Computed values

We ran r2SCAN+rVV10 in VASP on a supported Mo_4 cluster on a single layer of MoTe2 (putative global minimum, unreacted with the surface) (remark: this method missed its lab check) and found that its binding energy per atom relative to free atoms (positive = bound) is 2.71 eV.